Simulation summary

With DFT (PBE), we obtain for trigonal Ni-Cu-Al compound NiCuAl (space group P3m1) a lattice constant a of 2.685 Å and a lattice constant c of 6.040 Å.
With DFT (PBEsol), we obtain for a (10-10) film of GaN (gallium mononitride) (about 14 Å thick) a lattice constant a of 3.183 Å, a unit-cell edge length b of 5.185 Å, an average nearest-neighbor distance ⟨d_NN⟩ of 1.902 Å and a distance between the outermost atomic planes of 11.91 Å.
With DFT-LDA, we obtain for Fe substituting for Cu in AlCu (space group R-3m) (1 in 16) a lattice constant a of 2.717 Å, a lattice constant c of 12.05 Å, a mean dopant–neighbour distance over the 12 closest atoms of 2.616 Å and a volume change per atom of -0.876 %.
Calculations on S replacing As in tetragonal In3P2As (space group I-4m2) (1 in 5) with DFT (PBEsol) yield a lattice constant a of 4.205 Å, a lattice constant c of 17.93 Å, a mean dopant–neighbour distance over the 4 closest atoms of 2.629 Å and a volume change per atom of 0.394 %.
Calculations on a (110) film of InP (indium monophosphide) (about 8 Å thick) with DFT (PBEsol) yield a lattice constant a of 3.854 Å, a unit-cell edge length b of 5.451 Å, an average nearest-neighbor distance ⟨d_NN⟩ of 2.613 Å and a distance between the outermost atomic planes of 5.895 Å.
With DFT (PBE), we obtain for O replacing N (next to 3 Ge) in rhombohedral ordered Ge1.5Si1.5N4 (space group R3) (1 in 16) a lattice constant a of 9.537 Å, a lattice constant c of 5.832 Å, a mean dopant–neighbour distance over the 3 closest atoms of 1.904 Å and a volume change per atom of 1.620 %.
Calculations on CuPt-type In0.5Ga0.5As with DFT (PBEsol) yield a lattice constant a of 4.160 Å, a lattice constant c of 20.44 Å, a ρ of 5.438 g/cm³, an average nearest-neighbor distance ⟨d_NN⟩ of 2.506 Å and a shortest interatomic distance d_min of 2.459 Å.
Calculations on Se replacing Cl in rhombohedral ScCl3 (scandium trichloride) (space group R-3) (under +1.5% of biaxial strain in the (0001) plane, 1 in 24) with PBE+D3(BJ) yield a lattice constant a of 6.447 Å, a lattice constant c of 17.65 Å, a mean dopant–neighbour distance over the 2 closest atoms of 2.679 Å and a volume change per atom of 0.142 %.
With r2SCAN meta-GGA, we obtain for monoclinic ordered Sn0.5Ge0.5Sb2Te4 (space group P2/m) (remark: doubtful: the k-mesh, or the interpolation on it, may be too coarse) a lattice constant a of 7.458 Å and a unit-cell edge length b of 4.387 Å.
With DFT (PBE), we obtain for orthorhombic Fe-Pt-Ni compound Fe2PtNi (space group Pmmm) a lattice constant a of 2.654 Å, a unit-cell edge length b of 3.668 Å, a lattice constant c of 5.229 Å, a ρ of 11.92 g/cm³, an average nearest-neighbor distance ⟨d_NN⟩ of 2.522 Å and a shortest interatomic distance d_min of 2.449 Å.
With DFT (PBE), we obtain for rhombohedral ordered InAl0.5Ga0.5O3 (space group R3) a lattice constant a of 5.257 Å and a lattice constant c of 13.78 Å.
With DFT (PBEsol), we obtain for Ta3Nb2C5 (space group Immm) a lattice constant a of 3.146 Å, a unit-cell edge length b of 4.446 Å, a lattice constant c of 15.70 Å, a ρ of 11.93 g/cm³, an average nearest-neighbor distance ⟨d_NN⟩ of 2.219 Å and a shortest interatomic distance d_min of 2.218 Å.